DFT results

Within r2SCAN meta-GGA, a Ga atom (bonded to 4 O; 3.85 Å from the defect) at an O vacancy holding one H (charge +1; as H on metal; the missing O was bonded to 3 Ga; nearest metals Ga at 1.8 Å, Ga at 1.8 Å, Ga at 2.2 Å, Ga at 3.5 Å and Ga at 3.9 Å) in a-In-Ga-O (cation ratio In:Ga = 1:5) (remark: not checked against measurements; a learned potential made the glass; without the cell's charged background, about 0.2 eV higher per unit of positive charge; with the core hole its sign may differ) is found to have an initial-state gallium 1s core-electron binding energy minus its mean value in the film without defects of 0.59 eV and an initial-state gallium 1s core-electron binding energy minus that of the same atom without the defect of 0.16 eV. Within r2SCAN+rVV10, 4H-SiC(0001), with one H on each top Si atom, after adsorbing 3.1 HCl per nm² (0.98 nm² cell) (remark: a rebuilt layer, which a real surface needn't reach; from a provisional projection; on the hexagonally stacked one of this polytype's two terraces) is found to have a pre-modification mean ICOHP of the back bonds to C that survive, at surface Si that becomes bonded to 1 added Cl of -7.02 eV and a ⟨ICOHP⟩ of intact Si–C backbonds, after modification, surface Si with 1 added Cl of -7.27 eV. Within HSE06 hybrid DFT, vanadium in an interstitial position in Si (charge 0, spin 5/2, about Td symmetry, nucleus: Si with 4 Si at 2.35 to 2.40 Å and 1 V at 2.72 Å, 2.72 Å from the atom with the most spin, mean of 6 alike) (remark: the ground state is unsure) is found to have a local spin population from Voronoi analysis of 0.087 electrons, a site-projected net spin of s character (PAW sphere) of -0.004 electrons, a l = 1 component of the spin population in the atom's PAW sphere of 0.009 electrons and an atomic d spin population ρd (PAW sphere) of 0.008 electrons. SiCl3CH2CHCH2 adsorbed on Si-terminated CoSi2(111) was studied in r2SCAN+rVV10//rev-vdW-DF2 (remark: the same calculation in rev-vdW-DF2 missed its lab check on binding energies), where its harmonic Gibbs free energy of adsorption at 10 Pa and 200 °C equals 0.62 eV, its harmonic Gibbs free energy of adsorption at 10 Pa and 300 °C equals 0.93 eV and its harmonic Gibbs free energy of adsorption at 10 Pa and 400 °C equals 1.23 eV. The reaction Si2H6(g) → Si2H5* + H* (dissociative adsorption) at the two atoms of one dimer (bare Ge and bare Ge) on adsorbate-free Si0.75Ge0.25(001)-(2×1) with its in-plane lattice constrained to that of Si (−1.0%) (2.36 nm² cell) was studied in transition-state theory on HSE06-D3(BJ)//r2SCAN+rVV10 (remark: r2SCAN+rVV10 missed its lab check on barriers; one random arrangement of the alloy), where its base-10 logarithm of the per-site rate (s⁻¹, per free site) of barrier crossing from the gas at 1 Torr and 400 °C equals 2.0, its base-10 logarithm of the per-site rate (s⁻¹, per free site) of barrier crossing from the gas at 1 Torr and 600 °C equals 1.9, its base-10 logarithm of the per-site rate (s⁻¹, per free site) of barrier crossing from the gas at 1 Torr and 800 °C equals 1.8, its base-10 logarithm of the per-site rate (s⁻¹, per free site) of barrier crossing from the gas at 1 Torr and 1000 °C equals 1.8, its lg(k/s⁻¹), adsorbed state → TS, at 400 °C equals 7.6 and its lg(k/s⁻¹), adsorbed state → TS, at 600 °C equals 8.6. Si (Fd-3m) with Ga on 1.56% of the Si sites (7.7×10²⁰ cm⁻³) (periodic array of neutral dopants, at the undoped r2SCAN lattice, no spin-orbit coupling) was studied in LAK on r2SCAN geometries (remark: not checked against measurements), where its ratio of doped to pristine band group velocity at the Fermi level, with supercell folding corrected for equals 0.99, its retained spectral weight (unfolded band, Fermi surface) equals 86 %, its Ga contribution to the band at the Fermi level equals 7.3 % and its projected weight of the undoped band on the atom to be replaced, at the Fermi surface equals 1.6 %. Within DD-r2SCAN + one-dimensional multiphonon theory with HSE06 coupling, an iron dopant on a gallium site (FeGa) in β-Ga2O3 [C2/m] (on the Ga site with 6 O neighbours at a mean 2.00 Å, net spin 5 μB at charge 0 and 4 μB at charge -1) (remark: this level is far from its measurements; such values missed their lab check badly, and real capture can be far faster) is found to have an electron capture cross section by direct multiphonon emission at 300 K for the defect in charge state 0 of 6.3e-16 cm². Within DD-r2SCAN, Sn on Si's site in Si2N2O [Cmc21] (net spin 0 μB at charge 0 and 1 μB at charge -1) (remark: one charge is never the lowest (negative U); one vibration describes it poorly; such values missed their lab check) is found to have a Huang–Rhys factor S for relaxation in charge state 0 from the geometry of charge state -1 of 68, a ħω_eff, charge state q = 0, along the 0/-1 configuration coordinate of 25 meV, a Huang–Rhys factor S for relaxation in charge state -1 from the geometry of charge state 0 of 51, a ħω_eff, charge state q = -1, along the 0/-1 configuration coordinate of 31 meV and an emission FWHM at 0 K for hole capture in charge state -1 of 0.63 eV. A surface Al atom (bonded to 6 Al, and to Cl of the adsorbate; 0.3 Å above the adsorbate-free surface's top heavy atom) beside intact adsorbed HfCl4 on clean (111) surface of aluminum (coverage 0.91 per nm²) was studied in r2SCAN+rVV10, where its shortest Al-Al bond distance equals 2.82 Å, its longest Al–Al bond equals 2.87 Å and its r(Al_surf–Cl_ads) equals 2.36 Å. An In atom (bonded to 6 O; 3.52 Å from the defect) at an O vacancy holding one H (charge -1; as H on metal; the missing O was bonded to 2 In and 1 Zn; nearest metals Zn at 1.8 Å, In at 2.1 Å, In at 2.3 Å, In at 3.3 Å and In at 3.4 Å) in non-crystalline In–Ga–Zn oxide with [In]:[Ga]:[Zn] = 2:1:3 was studied in r2SCAN meta-GGA (remark: not checked against measurements; a learned potential made the glass; metals trap two of the electrons, and in HSE06 such forms are almost never as stable as charge +1; includes a lasting rearrangement of the glass; without the cell's charged background, about 0.2 eV higher per unit of positive charge; with the core hole its sign may differ), where its initial-state indium 1s core-electron binding energy minus its mean value in the film without defects equals 0.21 eV and its initial-state indium 1s core-electron binding energy minus that of the same atom without the defect equals 0.11 eV. wz-AlN:La (25 at.% of cations) with La in unbroken [0001] columns (stress-free, Al36La12N48 cell, uniform polarization reversal through the layered hexagonal structure) was studied in r2SCAN meta-GGA (remark: not checked against measurements), where its energy barrier for polarization reversal equals 319.8 meV per formula unit, its energy of the switched state referenced to the as-built state, dopants staying on the same sites equals -0.1 meV per formula unit and its spontaneous polarization Ps (half the switched charge along c) equals 114.2 μC/cm2. the gas-phase reaction Ru(C2H5)Cp(CO)2 + Si(NH2)4 → Ru(NHSi(NH2)3)(C2H5)(CO)2 + CpH (second reactant: a molecular model of an amino group; surface modeled: silicon nitride) was studied in PBE0-D3(BJ)//ωB97X-D3(BJ) (ωB97X-V for some structures) (remark: not checked against measurements; the new group bends back onto the metal, which a surface may not allow), where its enthalpy of reaction at 298 K equals 107.0 kJ/mol. Within r2SCAN meta-GGA, gold in an interstitial position (Au_i) in α-Al2O3 [R-3c] (charge +1) (remark: such values missed their lab check) is found to have a defect-induced change in the 1s binding energy of one oxygen atom 1.3 Å from the center of the defect (initial-state model, relative to the perfect crystal) of 1.00 eV, a defect-induced change in the 1s binding energy of one oxygen atom 1.8 Å from the center of the defect (initial-state model, relative to the perfect crystal) of 0.76 eV, a defect-induced change in the 1s binding energy of one oxygen atom 2.1 Å from the center of the defect (initial-state model, relative to the perfect crystal) of 1.41 eV, a defect-induced change in the 1s binding energy of one oxygen atom 2.4 Å from the center of the defect (initial-state model, relative to the perfect crystal) of 0.16 eV, a defect-induced change in the 1s binding energy of one oxygen atom 2.6 Å from the center of the defect (initial-state model, relative to the perfect crystal) of -0.55 eV and a defect-induced change in the 1s binding energy of one oxygen atom 2.7 Å from the center of the defect (initial-state model, relative to the perfect crystal) of 1.36 eV. Within ωB97M-V/SMD//B3LYP-D4, the third transition state in the aqueous cleavage of the Si-O bond of Si(OH)2F-OSiH3 (a cluster model of SiO2) by acid hydrolysis with H3O⁺ (3 further explicit waters, etchant at 1 mol/L, associative path; at this point: Si-O breaks) is found to have a Wiberg bond index of the Si–O bond to the leaving group of 0.21, an IAO atomic charge at the Si centre of 1.97 e and a charge of the departing O atom in the intrinsic atomic orbital basis of -0.86 e. antipolar o-ZrO2 (Pbca) with 3.12% Mg cation substitution compensated by 1.56% vacancies on the O sublattice (clamped to the polar phase's (001) plane at -1% biaxial strain, in its own lowest orientation, one quasi-random Zr31MgO63 cell) was studied in r2SCAN+rVV10, where its cell volume normalized per cation site equals 33.37 Å^3 and its average in-plane stress (positive = tensile, negative = compressive) equals -3.0 GPa. the gas-phase reaction HfCl4 + Si(OH)2(OSiH3)2 → Hf(OSi(OH)(OSiH3)2)Cl3 + HCl (second reactant: a molecular model of a geminal silanol; surface modeled: silica) was studied in transition-state theory with Eckart tunneling on ωB97M-V//ωB97X-D3(BJ) (remark: not checked against measurements; another of the model's groups binds in the highest saddle, which may lie too low; overstated, as the saddle lies below the reactants), where its log10 rate constant (cm3 molecule-1 s-1, 100 °C, high-P limit) equals -13.1, its log10 rate constant (cm3 molecule-1 s-1, 200 °C, high-P limit) equals -13.8, its log10 rate constant (cm3 molecule-1 s-1, 300 °C, high-P limit) equals -14.3 and its log10 rate constant (cm3 molecule-1 s-1, 400 °C, high-P limit) equals -14.5.